Calculations on atomic N adsorbed on bare TiN(111), ending in Ti (coverage 1.08 per nm²) with rev-vdW-DF2 yield a shortest bond from adsorbate N to surface Ti of 1.93 Å.